Computed values

Q: What does r2SCAN-D4//ωB97X-D3(BJ) give for gaseous MnCp(CO)2(NCMe) (name: (acetonitrile)dicarbonyl(cyclopentadienyl)manganese) (remark: not checked against measurements; the double hybrid and the other functionals disagree; the ion may have a lower form)?
A: The adiabatic electron affinity (the anion is in loosely held pieces) is 0.76 eV.

Task: estimate the CCSD(T)//ωB97X-D3(BJ) result for gaseous AuCl(PMe3) (name: chloro(trimethylphosphine)gold) (remark: not checked against measurements; the ion is at best metastable; a dipole-bound anion wouldn't show in this basis).
Answer: adiabatic electron affinity (the anion is in loosely held pieces) -0.57 eV

Task: estimate the ωB97M-V//ωB97X-D3(BJ) result for gaseous FeCpMe(CO)2 (name: dicarbonyl(cyclopentadienyl)(methyl)iron) (remark: not checked against measurements; the double hybrid and the other functionals disagree).
Answer: adiabatic electron affinity 0.22 eV

Q: What does ωB97M-V//ωB97X-D3(BJ) give for gaseous SbH(OtBu) (name: (tert-butoxo)hydridoantimony) (remark: not checked against measurements)?
A: The adiabatic electron affinity is 1.25 eV.

Task: estimate the ωB97M-V//ωB97X-D3(BJ) result for gaseous HfCl4(NCMe) (name: (acetonitrile)tetrachlorohafnium) (remark: not checked against measurements; the ion may have a lower form).
Answer: adiabatic electron affinity (the anion is rearranged) 1.29 eV

Task: estimate the B2GP-PLYP-D3(BJ)//ωB97X-D3(BJ) result for gaseous TaCl5(NCMe) (name: (acetonitrile)pentachlorotantalum) (remark: not checked against measurements; the ion may have a lower form).
Answer: adiabatic electron affinity 1.99 eV

Task: estimate the PBE0-D3(BJ)//ωB97X-D3(BJ) result for gaseous MgH(NiPr2) (name: (diisopropylamido)hydridomagnesium) (remark: not checked against measurements; the ion is at best metastable).
Answer: adiabatic electron affinity 0.15 eV and anion vertical detachment energy 0.94 eV

Task: estimate the B2GP-PLYP-D3(BJ)//ωB97X-D3(BJ) result for gaseous Cr(CO)4(N2) (name: tetracarbonyl(dinitrogen)chromium) (remark: not checked against measurements; spin-contaminated; this method's vertical and adiabatic electronic energies are in an impossible order, so at least one is poor).
Answer: adiabatic electron affinity 1.37 eV

Q: What does ωB97M-V//ωB97X-D3(BJ) give for gaseous Cr(CO)3(NH3) (name: amminetricarbonylchromium) (remark: not checked against measurements)?
A: The adiabatic electron affinity is 0.43 eV.

Task: estimate the ωB97M-V//ωB97X-D3(BJ) result for gaseous SbCl2(py) (name: dichloro(pyridine)antimony) (remark: not checked against measurements).
Answer: adiabatic electron affinity (the anion is in loosely held pieces) 1.90 eV